Simulation summary

beta-N4Si3, Ge at the Si position paired with P at the Si position (GeSi–PSi), total magnetization (μB): 1 for q = 0, 0 for q = -1, metastable minimum for q = -1 by r2SCAN + one-dimensional multiphonon theory with HSE06 coupling (remark: one charge is never the lowest (negative U); from an extrapolated curve; other routes probably dominate; such values missed their lab check badly, and real capture can be far faster) => hole capture cross section by direct multiphonon emission at 300 K for the defect in charge state -1 9.7e-20 cm²
monoclinic Ga2O3, Pd at the Ga position (PdGa), on Ga bonded to 6 O at 2.00 Å on average, magnetization 1 μB per cell at charge 0 and 2 μB per cell at charge -1 by DD-r2SCAN (remark: the host also self-traps holes; from an extrapolated curve; such barriers missed their lab check, and real ones can be far lower) => hole capture barrier E_b (classical, CCD, initial charge state q = -1) 1.05 eV
dmap adsorbed on Al/Ni-terminated NiAl(110) precovered with 6.4 O per nm², 0.94 nm² cell, dmap: 1-dimethylamino-2-propoxide by rev-vdW-DF2 (remark: this method missed its lab check on clean surfaces; the search may have missed a lower arrangement of the layer) => formation energy (gas-phase reference states: CH4, H2O, NH3, H2) 2.30 eV, change in adsorbate binding energy from the clean surface (positive = weakened, negative = strengthened) -0.67 eV
hydroxylated m-HfO2(-111) surface (OH coverage: 2.3 nm⁻² terminal, 2.3 nm⁻² bridging), band of the twist of CH2 bonded to C and Ga (mixed with the rock of CH3 bonded to C; the lower in wavenumber of 2 such; one mode per cell) at the reacting site after the step O-H* + GaEt3 → O-GaEt2* + C2H6, A_cell = 1.3 nm² by DFT (PBEsol) (remark: not checked against measurements; the product may have lower forms; rough, from few k-points) => IR intensity per cell summed over both in-plane directions 2.4 km/mol
(0001)-oriented α-Al2O3 with its surface hydroxylated to 15.3 bridging OH per nm², surface O atom (bonded to H and 2 Al, and to Zr of the adsorbate; level with the adsorbate-free surface's top heavy atom) beside the adsorbed product of the step O-H* + O-ZrCl3* → (O)2ZrCl2* + HCl (earlier: ZrCl4 binds at O-H and loses Cl as HCl), surface coverage 0.73 nm⁻² by r2SCAN on r2SCAN+rVV10 geometries (remark: the product may have lower forms) => atoms-in-molecules (AIM) charge on O with the core vacancy present and its charge counted -0.92 e
dissociation of adsorbed HN(CH3)2 to adsorbed N(CH3)2 and H on Sc/Si-terminated ScSi(010) (unit cell with c < a < b) by rev-vdW-DF2 => transition-state N–H bond length for the bond being broken 1.52 angstrom, magnitude of the TS imaginary frequency with the slab atoms held fixed 1023 1/cm, net Bader charge of the adsorbate at the transition state -0.71 e, E_ZPE(TS) − E_ZPE(IS) -0.24 eV
HfO4Zr (Pc), Al at the Hf position paired with Ga at the Hf position (AlHf–GaHf), polar orthorhombic phase, Hf and Zr in alternate (001) planes, charge -1, spin 1/2, about C1 symmetry, nucleus: O with 1 Al at 2.04 Å, 1 Hf at 2.05 Å, 1 Zr at 2.18 Å and 1 O at 2.23 Å, 2.23 Å from the atom with the most spin by HSE06 hybrid DFT (remark: this charge is never the stable one) => smallest-magnitude principal value of the ¹⁷O hyperfine tensor -25.2 MHz, ¹⁷O HFC principal value A_ii (second largest in magnitude) -26.2 MHz, ¹⁷O A-tensor eigenvalue of largest magnitude -147 MHz, core-polarization contribution to the ¹⁷O isotropic hyperfine coupling constant 34.5 MHz
Sn on Ga's site near the interface of amorphous HfO2 on amorphous InGa3Zn2O8, 0.4 Å into the amorphous InGa3Zn2O8 from interface 2, at a site bonded to 4 O by HSE06 hybrid DFT (remark: one site in one model) => total spin magnetic moment (q = +1) 0.00 Bohr magnetons, nearest-neighbor distance of the Sn atom, to O, charge state +1 1.961 angstrom, partial charge of the tin atom from intrinsic atomic orbitals, charge state +1 1.74 e
bare InAs(110) surface, band of the In-N stretch of N bonded to two C and In (mixed with the skeletal bend at N bonded to two C and In; one mode per cell) at the reacting site after the step SiMe3(NMe2) → SiMe3* + NMe2*, A_cell = 1.6 nm² by r2SCAN+rVV10 (remark: not checked against measurements; the product may have lower forms) => integrated IR absorption intensity per cell, polarised along the surface normal 2.3 km/mol
amorphous indium-zinc oxide (1:1 In:Zn), hydroxyl's O at interstitial H (charge +1) by HSE06 ΔSCF on r2SCAN geometries (remark: a learned potential made the glass; without the cell's charged background, about 0.2 eV higher per unit of positive charge; some sites aren't minima in HSE06; some sites include a lasting rearrangement of the glass) => mean O 1s core-level binding-energy shift over 28 sites (relative to the O mean in the defect-free film) 1.53 eV, E_b(O 1s, lowest of 28 sites) − E_b(O 1s, defect-free film mean) 0.64 eV, maximum ΔE_B(O 1s) over 28 sites, referenced to the mean for O in the defect-free film 2.20 eV, ΔBE(O 1s) vs. the defect-free film's O mean, avg. of the 9 sites bonded to 2 In + 1 Zn 1.36 eV, O 1s core-level shift (CLS) averaged over the 8 sites with 3 In as bonded neighbours and referenced to the mean O binding energy in the defect-free film 1.58 eV, ΔBE(O 1s) vs. the defect-free film's O mean, avg. of the 6 sites bonded to 1 In + 2 Zn 1.82 eV
pristine (0001) facet of Ti, ordered monolayer of the amine C6H7N (R-NH2 → RNH2*, R = phenyl), molecular coverage 3.37 nm⁻², 1 per periodic cell by rev-vdW-DF2 (remark: this kind of calculation missed its lab check; r2SCAN+rVV10's magnetism here may be an artefact; such changes were mostly too negative; a ring has leant over, and binds through its carbons; without spin, though the layer may be magnetic) => work function shift relative to the uncoated surface -1.99 eV
a-InGaZnO4, reaction Zn-O + H2 → Zn-H + H-O of one molecule with one Zn-O bond, representative Zn–O bond of 2.05 Å, attacked Zn 5-coordinated by O, leaving O bonded to 2 In and 2 Zn at 94°, 101° and 118° to the bond, transition state by r2SCAN+rVV10 (remark: a learned potential made the glass; reducing the cations instead may be far more favourable) => d(Zn–O) between the attacked and leaving atoms 2.83 angstrom, interatomic distance from the attacked Zn center to the attacking H of the reacting molecule 1.74 angstrom, d(H_attacking–H_transferred) 0.83 angstrom, leaving O–transferred H separation 1.48 angstrom